Calculated properties

Ti<sub>3</sub>WAl<sub>2</sub>C<sub>2</sub> (P3m1), neutral Al<sub>C</sub> (next to 6 Ti), 32-atom supercell, elemental reference states / DFT (LDA) (remark: doubtful: it includes the strain energy of another functional's geometry) / formation energy E<sub>f</sub>: 5.71 eV